Formula	Symmetry	Method	Result
Na₃Ni₃AsO₈	P1̄	r2SCAN+U	electrons per atom (filled shells, O 2p) 5.1; band centre from the valence band top (filled shells, O 2p) -3.47 eV
Y2CoGaC	P4/mmm	DFT (r2SCAN)	theoretical band gap 0.00 eV
C₆H₁₀NO₅P	P1̄	r2SCAN+rVV10	electrons per atom (filled shells, O 2p) 5.0; band centre from the valence band top (filled shells, O 2p) -2.69 eV; electrons per atom (filled shells, N 2p) 3.5; band centre from the valence band top (filled shells, N 2p) -6.19 eV
Ba₆AuSn₂	P2₁/c	DFT (r2SCAN)	nearest neighbours (Ba–Au) 3.21 Å; nearest neighbours (Ba–Sn) 3.55 Å
Y3Zn9Ga2	Immm	DFT (r2SCAN)	mean Bader charge (Y) 1.64 e; mean Bader charge (Zn) -0.45 e; mean Bader charge (Ga) -0.44 e
Mo₂Ru₅AlB₂	P4/mbm	DFT (r2SCAN)	permittivity at 633 nm (ε1) 7.4; permittivity at 633 nm (ε2) 34
K₂Ba(NO₂)₄	C2/m	DFT (r2SCAN)	energy of formation -1.08 eV per atom
HfZr2Co	Cmcm	DFT (r2SCAN)	nearest neighbours (Hf–Co) 2.59 Å; nearest neighbours (Zr–Co) 2.60 Å
NiPt₃Zn₄	I4/mmm	DFT (r2SCAN)	nearest neighbours (Ni–Zn) 2.60 Å; nearest neighbours (Pt–Zn) 2.60 Å
Ag₂CuGaS₄	I4̄	DFT (r2SCAN)	volume 20.6 Å³ per atom
CsDySnI₆	P312	r2SCAN+rVV10	hole mass (in the ab plane) 3.2 m_e; hole mass (along c) 5.2 m_e
CoPtF₆	R3̄	r2SCAN+U	mean Bader charge (Co) 1.62 e; mean Bader charge (Pt) 2.06 e; mean Bader charge (F) -0.61 e
CuZn₂SeO₆	C2/c	r2SCAN+U	nearest neighbours (Se–O) 1.79 Å; nearest neighbours (Zn–O) 1.93 Å; nearest neighbours (Cu–O) 1.97 Å
AgCuHgSnS₄	I4̄	DFT (r2SCAN)	bulk over shear modulus 3.40; longitudinal sound speed 3.99 km/s; transverse sound speed 1.83 km/s; mean sound speed 2.06 km/s; Debye temperature 216 K; minimum lattice thermal conductivity 0.53 W/(m K)
CoSeCl	P2₁/m	r2SCAN+rVV10	hole density of states mass 4.7 m_e; effective density of valence states at 300 K 2.6e+20 per cm³; distance to the next valence band 0.26 eV
Ca₃Zn₃Ga	C2/m	DFT (r2SCAN)	elastic constant (C44) 29.6 GPa; elastic constant (C55) 18.1 GPa; elastic constant (C66) 26.7 GPa; elastic constant (C15) 0.3 GPa; elastic constant (C25) 3.4 GPa; elastic constant (C35) 0.3 GPa
Ba₃Zn₂Al₂	Pbcm	DFT (r2SCAN)	electrons per atom (filled shells, Ba 5p) 6.0; band centre from the Fermi level (filled shells, Ba 5p) -14.09 eV; electrons per atom (filled shells, Zn 3d) 10; band centre from the Fermi level (filled shells, Zn 3d) -7.33 eV; electrons per atom (filled shells, Al 3p) 3.4; band centre from the Fermi level (filled shells, Al 3p) -1.37 eV
NiPt	Cm	DFT (r2SCAN)	mean Bader charge (Ni) 0.37 e; mean Bader charge (Pt) -0.37 e
Ca₃YRh₈	R3m	DFT (r2SCAN)	electrons per atom (filled shells, Y 4d) 2.0; band centre from the Fermi level (filled shells, Y 4d) -2.29 eV; electrons per atom (filled shells, Rh 4d) 8.4; band centre from the Fermi level (filled shells, Rh 4d) -2.24 eV
Au₈InSb₄	P1̄	DFT (r2SCAN)	states at Fermi level with spin-orbit coupling 0.36 per eV per atom
Tl₂BiPuSe₄	P2/m	r2SCAN+rVV10	energy of formation -0.95 eV per atom
YHfCu₂Ga₂	P6̄m2	DFT (r2SCAN)	magnetisation 0.078 T; spin polarisation at Fermi level 6 %
La₄RuRh	P2₁/c	DFT (r2SCAN)	resistivity times mean free path along worst axis 32.2 ×10⁻¹⁶ Ω m²
ScCoGe	P6̄2m	DFT (r2SCAN)	states at the Fermi level per eV per atom of its element (Sc 3d) 0.25; states at the Fermi level per eV per atom of its element (Co 3d) 0.28; states at the Fermi level per eV per atom of its element (Ge 4s) 0.008; states at the Fermi level per eV per atom of its element (Ge 4p) 0.21
Sc₆FeAs₂	P6̄2m	DFT (r2SCAN)	mean Bader charge (Sc) 1.28 e; mean Bader charge (Fe) -3.39 e; mean Bader charge (As) -2.15 e
Pd₂VTe₄	C2/m	DFT (r2SCAN)	mean Bader basin volume (Pd) 18.6 Å³; mean Bader basin volume (V) 11.6 Å³; mean Bader basin volume (Te) 29.2 Å³
C7H9N3S	P21/c	r2SCAN+rVV10	hole mass (along c) 3.5 m_e; hole mass (along b) 9.4 m_e
La₆SiP₂Te₃	C2/m	r2SCAN+rVV10	absorption of a small sphere in water (400 to 700 nm) 10 μm²/μm³; absorption of a small sphere in water (700 to 1350 nm) 9.8 μm²/μm³
YSc5Rh6	Cmmm	DFT (r2SCAN)	interband ε2 (0.5 eV) 87; interband ε2 (0.75 eV) 51; interband ε2 (1 eV) 35; interband ε2 (1.25 eV) 24; interband ε2 (1.5 eV) 16; interband ε2 (2 eV) 11
Ca5FeSi6O18	P-1	r2SCAN+U	mean electron mass 1.70 electron masses
InNbOCl₄	C2	r2SCAN+rVV10	energy above hull 66 meV/atom; cohesive energy 4.23 eV/atom; density 3.67 g/cm³
HfRuPt2	P4/mmm	DFT (r2SCAN)	nearest neighbours (Hf–Ru) 2.77 Å; nearest neighbours (Pt–Pt) 2.77 Å